Calculated properties

We ran r2SCAN+rVV10 on the Mo₂N(001) (I4₁/amd)/Ga₂O₃(100) (C2/m) interface and found that its minimum atom–atom distance between film and substrate is 2.13 Å and its interface dipole is -0.124 eV.
We ran r2SCAN+rVV10 on Fm-3m Al(100) on Fm-3m NaBr(100) and found that its minimum atom–atom distance between film and substrate is 3.37 Å and its interface dipole is 0.341 eV.
We ran r2SCAN+rVV10 on the SrSn(010) (Cmcm)/HgCdO₂(11-1) (C2/m) interface and found that its minimum atom–atom distance between film and substrate is 2.41 Å and its interface dipole is -1.89 eV.
We ran r2SCAN+rVV10 on Pnma HfSi(210) on F-43m BP(100) and found that its minimum atom–atom distance between film and substrate is 1.96 Å and its interface dipole is -0.462 eV.
When the AcH₂(111) (Fm-3m)/MgCl₂(0001) (P-3m1) interface is calculated with r2SCAN+rVV10, the minimum atom–atom distance between film and substrate is 2.97 Å and the interface dipole is 0.407 eV.
When the HoHg(110) (Pm-3m)/MgO(100) (Fm-3m) interface, coincidence cell 2 is calculated with r2SCAN+rVV10, the minimum atom–atom distance between film and substrate is 2.31 Å.
We ran r2SCAN+rVV10 on Fm-3m Ir(100) on Fd-3m C(100) and found that its minimum atom–atom distance between film and substrate is 1.92 Å.
We ran r2SCAN+rVV10 on Fm-3m Pt(111) on F-43m BeSe(110), fit 2 and found that its minimum atom–atom distance between film and substrate is 2.22 Å and its interface dipole is 1.02 eV.
When the PtSn(10-10) (P6₃/mmc)/LiF(100) (Fm-3m) interface is calculated with r2SCAN+rVV10, the minimum atom–atom distance between film and substrate is 2.70 Å and the interface dipole is 1.10 eV.
We ran r2SCAN+rVV10 on the Cd(0001) (P6₃/mmc)/BAs(111)A (F-43m) interface, coincidence cell 3 and found that its minimum atom–atom distance between film and substrate is 2.30 Å and its interface dipole is -1.24 eV.
When the Pd₄Se(100) (P-42₁c)/InSb(110) (F-43m) interface is calculated with r2SCAN+rVV10, the minimum atom–atom distance between film and substrate is 2.57 Å and the interface dipole is 0.481 eV.
We ran r2SCAN+rVV10 on P6/mmm YSi2(10-11) on 4H SiC(11-20) and found that its minimum atom–atom distance between film and substrate is 1.89 Å and its interface dipole is -0.817 eV.
We ran r2SCAN+rVV10 on the Ag(110) (Fm-3m)/YScO₃(001) (Pnma) interface and found that its minimum atom–atom distance between film and substrate is 2.22 Å and its interface dipole is 0.0754 eV.
When the Mo(110) (Im-3m)/ZnSb₂O₆(100) (P4₂/mnm) interface is calculated with r2SCAN+rVV10, the minimum atom–atom distance between film and substrate is 1.98 Å and the interface dipole is -1.34 eV.
We ran r2SCAN+rVV10 on the LuMg(110) (Pm-3m)/GaN(11-20) (P6₃mc) interface and found that its minimum atom–atom distance between film and substrate is 2.18 Å and its interface dipole is -0.452 eV.
When the NaI(110) (Fm-3m)/B₄C(010) (Cm) interface is calculated with r2SCAN+rVV10, the minimum atom–atom distance between film and substrate is 2.24 Å and the interface dipole is -0.561 eV.
When the WC(10-10) (P-6m2)/Ge(110) (Fd-3m) interface, coincidence cell 4 is calculated with r2SCAN+rVV10, the minimum atom–atom distance between film and substrate is 1.97 Å and the interface dipole is 1.07 eV.
When the Gd₂BiO₂(001) (I4/mmm)/NaCl(100) (Fm-3m) interface, coincidence cell 2 is calculated with r2SCAN+rVV10, the minimum atom–atom distance between film and substrate is 3.55 Å and the interface dipole is 0.139 eV.
We ran r2SCAN+rVV10 on the W(110) (Im-3m)/Ga₂O₃(100) (C2/m) interface and found that its minimum atom–atom distance between film and substrate is 2.03 Å and its interface dipole is 0.568 eV.
When the NbAs₂(20-1) (C2/m)/LiOH(001) (P4/nmm) interface is calculated with r2SCAN+rVV10, the minimum atom–atom distance between film and substrate is 2.30 Å and the interface dipole is 2.14 eV.
When Pm-3m LaPd3(100) on F-43m BAs(100), fit 4 is calculated with r2SCAN+rVV10, the minimum atom–atom distance between film and substrate is 2.18 Å.
When the Sn(110) (I4₁/amd)/C(110) (Fd-3m) interface, coincidence cell 3 is calculated with r2SCAN+rVV10, the minimum atom–atom distance between film and substrate is 2.21 Å.
We ran r2SCAN+rVV10 on the Au(100) (Fm-3m)/MgSb₂O₆(100) (P4₂/mnm) interface and found that its minimum atom–atom distance between film and substrate is 2.17 Å and its interface dipole is -1.35 eV.
We ran r2SCAN+rVV10 on the Ti₂AlC(0001) (P6₃/mmc)/Al₂O₃(0001) (R-3c) interface and found that its minimum atom–atom distance between film and substrate is 2.52 Å and its interface dipole is 1.89 eV.